First-principles data

Compound, Space group, Case, Theory, Remark, Result
BaCu2HfSe4, I222, "(010) surface, 11.5 Å film", r²SCAN, -, calculated smallest valence-to-conduction band gap at the same k-point 1.759 eV
Zr2VTe4, C2/m, -, PBEsol, -, average volume per atom 24.7 A^3/atom
Pd5Se8, No. 119, "neutral palladium-on-selenium antisite defect (PdSe) (3-fold site), periodic cell with 26 atoms", LDA, -, "near-Fermi-level density of states (DOS, window half-width ≈ 0.4 eV) 0.476 states/eV per atom"
InCoIrSc (110) surface, No. 216, 6.7 Å thick film, r²SCAN, -, calculated band gap 0.00 eV
AgPd14Sc, No. 123, -, BEEF-vdW, -, "near-Fermi-level density of states (DOS, window half-width ≈ 0.4 eV) 1.211 states/eV per atom"
SnTi3C, No. 221, -, vdW-DF-cx, -, calculated band gap 0.00 eV
CaPdBi, -, "(110) film, about 7 Å thick", HSE06, -, work function 3.62 eV
Bi2SnHg (11-20) surface, No. 166, 6.6 Å thick film, optB86b-vdW, -, calculated band gap 0.00 eV
Ti4As3, No. 220, "neutral titanium-on-arsenic antisite defect (TiAs), supercell of 28 atoms, under arsenic-rich conditions", rSCAN, doubtful: it includes the strain energy of another functional's geometry, E_form 5.30 eV
AlCoFe4 (110) surface, No. 123, 7.9 Å thick film, r2SCAN+rVV10, -, work function 4.84 eV
Ga6P2AsSb3, P1, "neutral Ga vacancy (site 3 of 6), 24-atom cell", r²SCAN, -, average outward relaxation of the first-neighbor shell around the defect -0.188 Å; max. displacement of host atoms 0.335 Å
AlTa2C MAX phase, -, "lithium on the tantalum site (LiTa), 1 of 16 replaced", r²SCAN, doubtful, substitution energy 1.51 eV
Ga2B5N6As, No. 8, "neutral vacancy on the nitrogen sublattice (VN) (site 5 of 6), periodic cell with 42 atoms", HSE06, doubtful, calculated largest Eg near the Fermi energy 0.674 eV
Ir2Mo, No. 62, -, GAM, doubtful: it includes the strain energy of another functional's geometry, formation energy from the elements -0.28 eV atom⁻¹
Zn2SnSiN4, I-4, "Bi substituting for Sn, 1 in 5", BLYP, -, calculated largest Eg near the Fermi energy 0.788 eV; calculated energy gap between occupied and unoccupied states 0.000 eV
InGa4As4Sb, Cm, -, PET-OMat-S (machine-learned potential), -, average volume per atom 26.1 A^3/atom
TiNbO4, Cm, "N substituting for O (site 7 of 9), 8.33% N", r2SCAN+SOC, doubtful: the result may have an error that comes from the set-up or the analysis, "near-Fermi-level density of states (DOS, window half-width ≈ 0.4 eV) 0.487 states/eV per atom"
α-PtTi (110) surface, -, 7.1 Å thick film, r²SCAN, -, average nearest-neighbor distance 2.518 Å; film thickness t from the outermost nuclear positions 5.713 Å; minimum nearest-neighbour distance 2.440 Å
CdZn7O8, P3m1, "neutral Zn vacancy (site 3 of 7), 48-atom cell", LDA, "doubtful: the moment doesn't fit the electron count, so bands are partly filled on this k-mesh", total spin moment per cell 1.353 μB; largest atomic spin magnetic moment 0.348 μB
FeBa3N3, No. 176, "phosphorus on the nitrogen site (PN), 1 of 12 replaced", PBEsol, -, "near-Fermi-level density of states (DOS, window half-width ≈ 0.4 eV) 0.396 states/eV per atom; total spin moment per cell 0.085 μB; largest atomic spin magnetic moment 1.401 μB"
Al5Ni4Ta (110) surface, No. 123, 6.0 Å thick film, HSE06, doubtful, "near-Fermi-level density of states (DOS, window half-width ≈ 0.2 eV) 0.413 states/eV per atom"
PtRh3, No. 139, -, HISS, -, calculated band gap 0.00 eV
Y5Ge2O12, No. 12, "titanium on the yttrium site (TiY) (site 2 of 3), 1 of 10 replaced", r²SCAN, -, cell parameter a 12.15 Å; cell length b 5.687 Å; cell parameter along the c axis 7.100 Å; average distance from the dopant site to its 7 nearest neighbors 2.103 Å; volume change per atom -2.829 %
BiAg2SbF8, No. 139, -, PBEsol, doubtful: the cell and its end members may not have kept one structure, "E_mix (ref. AgBiF4 and AgSbF4, both P4/mmm) -0.221 meV per atom"
Si7C, No. 6, "phosphorus on the silicon site (PSi) (site 5 of 7), dopant: P, 7.14%", HISS, -, "near-Fermi-level density of states (DOS, window half-width ≈ 0.4 eV) 0.169 states/eV per atom"
Bi2AuPt (11-20) surface, No. 166, 8.0 Å thick film, PBEsol, -, surface formation energy 0.75 J/m²
WSnO5, No. 5, "bismuth on the tin site (BiSn), 1 of 4 replaced", GAM, doubtful, total spin moment per cell 0.483 μB; largest atomic spin magnetic moment 0.120 μB
Cr2Ba3O8, No. 166, "strontium on the barium site (SrBa) (6-fold site), 1 of 6 replaced", HSE12s, -, total spin moment per cell 4 μB; largest atomic spin magnetic moment 0.883 μB
CsCrVCl6, P312, -, HISS, -, calculated energy gap between occupied and unoccupied states 2.812 eV; largest atomic spin magnetic moment 2.944 μB
Pt4BaSi4, No. 87, -, PBEsol, -, min. optical phonon freq. at Γ (imag. as negative) 33.05 cm^-1
Ni5Nb, No. 216, -, MACE-MPA-0 (machine-learned potential), -, bulk modulus B 234 GPa
ZnSb2 (001) surface, No. 96, 10.5 Å thick film, HSE12s, -, calculated band gap 1.29 eV